Computed values

DFT (PBEsol) gives neutral antisite B on the Si sublattice in Co5B2Si in Fmmm, orthorhombic (calculated in a cell of 32 atoms) (remark: doubtful: it relaxed to a cell whose proportions differ from the given one's by over 8%) a density of states within about 0.4 eV of the Fermi level of 0.955 states/eV per atom, a spin polarisation near the Fermi level of -27.72 %, a net spin moment of the cell of 9.067 μB and a largest spin moment on one atom of 0.651 μB. r2SCAN meta-GGA predicts that BaMnP2Se8 in P-3, trigonal has a calculated gap between filled and empty levels of 0.080 eV. r2SCAN meta-GGA predicts that a Sc-on-Al substitution (site 1 of 5) in Ga3Al5N7P in P3m1, trigonal (1-in-15 replacement) has a lattice constant a of 3.231 Å, a lattice constant c of 21.06 Å, a mean distance from the doped site to its 4 nearest neighbours of 2.092 Å and a change in volume per atom of 1.367 %. PBEsol+SOC predicts that a neutral Sn vacancy defect in MgIn2SnO6 in R3, rhombohedral (calculated in a cell of 40 atoms) has a net spin moment of the cell of 3.999 μB, a largest spin moment on one atom of 0.508 μB and a largest orbital moment on one atom, in size of 0.002 μB.